Crystal, Case, Functional, Remark, Average effective coordination number (ECN) of silicon atoms, Mean Si–ligand bond length [Å], Average Bader charge on the silicon atoms [e], Average bond vector change in regions remote from the dopants [Å]
a free-standing (111) film of 6 cation layers cut from polar orthorhombic (Pca21) HfO2, "polar axis c, with 1 × (OH⁻ added on the positive face and H⁺ added on the negative face), doped with 1 Si for Hf per 45 Å² cell, dopants in the outermost cation layer at the polarization's negative face", r²SCAN+rVV10, not checked against measurements; includes a lasting rearrangement of the host, 4.0, 1.642, 3.20, 0.00